Computed values

Crystal & Symmetry & Theory & Remark & Bulk over shear modulus & Longitudinal sound speed [km/s] & Transverse sound speed [km/s] & Mean sound speed [km/s] & Debye temperature [K] & Minimum lattice thermal conductivity [W/(m K)] \\
\hline
AlLaSi & I-4m2 & r2SCAN & metallic, and in good metals electrons carry most of the heat & 1.39 & 5.84 & 3.54 & 3.91 & 409 & 0.89 \\
Ru$_{6}$ZnZr$_{5}$ & Immm & r2SCAN & metallic, and in good metals electrons carry most of the heat & 2.24 & 5.73 & 3.03 & 3.39 & 396 & 1.0 \\
Tl2Cu2SnS4 & Ibam & r2SCAN & - & 3.03 & 2.96 & 1.41 & 1.59 & 167 & 0.40 \\
LiNa$_{3}$O$_{7}$P$_{2}$ & C222$_{1}$ & r2SCAN & - & 1.87 & 5.81 & 3.25 & 3.61 & 474 & 1.3 \\
Au$_{6}$Ca$_{2}$Pd & P-3m1 & r2SCAN & metallic, and in good metals electrons carry most of the heat & 5.72 & 3.19 & 1.20 & 1.36 & 149 & 0.42 \\
Cu$_{4}$Ge$_{2}$La$_{3}$ & C2/m & r2SCAN & metallic, and in good metals electrons carry most of the heat & 2.24 & 4.24 & 2.24 & 2.51 & 268 & 0.62 \\
Mg3BiSb & P-1 & r2SCAN+rVV10 & - & 2.76 & 3.36 & 1.66 & 1.87 & 178 & 0.38 \\
Mg5GaSn6 & Cmmm & r2SCAN & metallic, and in good metals electrons carry most of the heat & 5.38 & 3.43 & 1.33 & 1.50 & 156 & 0.41 \\